Simulation summary

Q: What does r²SCAN give for Pd6In3Ga (#11)?
A: The volume is 16.4 Å³ per atom.

Task: estimate the r²SCAN result for CuSO4·3H2O (#9).
Answer: bulk modulus 45 GPa

Q: What does r2SCAN+rVV10 give for Ba3Au4Sb4 (#71)?
A: The permittivity at 633 nm (ε1) is 2.4 and the permittivity at 633 nm (ε2) is 13.

Task: estimate the HSE06 result for C10H8Er2N4O14S (#15) (remark: 4f levels left out).
Answer: calculated least direct gap 4.64 eV

Task: estimate the HSE06 + SOC result for PtO (#131).
Answer: hole mass in the heaviest direction 2.3 m_e, hole density of states mass 0.49 m_e and effective density of valence states at 300 K 8.7e+18 per cm³

Task: estimate the r²SCAN result for Ca4Cu2Ga3 (#12).
Answer: field gradient Vzz (Cu) 3.04 ×10²¹ V/m², field gradient's asymmetry (Cu) 0.97, quadrupole coupling size (Cu) 16.2 MHz and highest NQR line (Cu) 9.27 MHz

Task: estimate the r2SCAN+rVV10 shifted to the HSE06 gap result for CeI2F (#194).
Answer: refractive index at long wavelengths 1.96, electronic permittivity 3.82, refractive index at 589 nm 2.00, birefringence at long wavelengths 0.047, birefringence at 589 nm 0.049 and Abbe number 33

Task: estimate the r²SCAN result for Ca2In (#194).
Answer: plasma frequency 2.94 eV, rms Fermi velocity 2.98 ×10⁵ m/s, resistivity times mean free path 18.3 ×10⁻¹⁶ Ω m², lowest plasma frequency 2.38 eV, highest plasma frequency 3.83 eV and resistivity times mean free path along best axis 11.1 ×10⁻¹⁶ Ω m²

Q: What does r²SCAN give for Ta3VMn4 (#123)?
A: The sizes of spin moments (with spin-orbit coupling, V) is 1.89 μB and the net spin moment (with spin-orbit coupling) is 1.56 μB per formula unit.

Task: estimate the r2SCAN+U result for LaTi(PO4)2 (#5).
Answer: hole mass (along c) 10 m_e

Q: What does r2SCAN+U give for MnSnTeO6 (#150)?
A: The energy above hull is 0.0 meV/atom, the density is 6.10 g/cm³ and the formation energy with spin-orbit coupling is -1.682 eV/atom.

Task: estimate the r2SCAN+rVV10 result for AgAlP2Se6 (#5).
Answer: hole mass (along b) 0.41 m_e, hole mass (at 10° from [101]) 0.72 m_e and hole mass (at 3° from [10−1]) 1.6 m_e

Q: What does r²SCAN give for Hf2TiCu4Si4 (#71) (remark: metallic, and in good metals electrons carry most of the heat)?
A: The bulk over shear modulus is 1.76, the longitudinal sound speed is 5.87 km/s, the transverse sound speed is 3.34 km/s, the mean sound speed is 3.71 km/s, the Debye temperature is 456 K and the minimum lattice thermal conductivity is 1.2 W/(m K).

Task: estimate the r2SCAN+rVV10 result for Nb2SeS3 (#156).
Answer: magnetisation 0.16 T and spin polarisation at Fermi level -67 %

Q: What does r²SCAN give for Hf2Fe5SiB2 (#127)?
A: The electrons per atom (filled shells, Hf 5d) is 3.1, the band centre from the Fermi level (filled shells, Hf 5d) is -2.88 eV, the electrons per atom (filled shells, Fe 3d) is 6.9, the band centre from the Fermi level (filled shells, Fe 3d) is -2.03 eV, the electrons per atom (filled shells, Si 3p) is 3.0 and the band centre from the Fermi level (filled shells, Si 3p) is -4.08 eV.

Q: What does r²SCAN give for RbVWO6 (#149)?
A: The electrons per atom (filled shells, Rb 4p) is 6.0, the band centre from the valence band top (filled shells, Rb 4p) is -7.89 eV, the electrons per atom (filled shells, V 3d) is 2.8, the band centre from the valence band top (filled shells, V 3d) is -3.52 eV, the electrons per atom (filled shells, W 5d) is 3.0 and the band centre from the valence band top (filled shells, W 5d) is -4.27 eV.